{"compound": "Br2 Hg1 O2 Sr2", "space_group": "C2/m", "method": "WC", "VRH shear modulus G [GPa]": 17.76, "polycrystalline Young's modulus (Hill) [GPa]": 47.45, "Poisson's ratio (Voigt–Reuss–Hill average)": 0.336, "longitudinal sound speed in the polycrystalline material [km s⁻¹]": 3.488, "polycrystalline transverse sound velocity [km s⁻¹]": 1.734}
{"compound": "Ba1 Ge1 Sr1", "space_group": "F-43m", "method": "GGA-PBEsol", "VRH shear modulus G [GPa]": 11.66, "polycrystalline Young's modulus (Hill) [GPa]": 30.34, "second-order elastic constant C11 [GPa]": 51.83, "second-order elastic constant C12 [GPa]": 12.26, "second-order elastic constant C44 [GPa]": 8.06, "Poisson's ratio (Voigt–Reuss–Hill average)": 0.301}